Calculations on the band of the Si-H stretch of SiH3 bonded to Si (3 modes per cell) at the reacting site after the step SiH2(g) + H* → SiH3* (at a surface Si atom at a step's edge; with very narrow terraces) on H/4H-SiC(000$\bar{1}$) with bilayer steps (2.6 nm² supercell) with rev-vdW-DF2 (remark: the product may have lower forms) yield an ω$_{harm}$ (intensity-weighted mean) of 2121 cm⁻¹.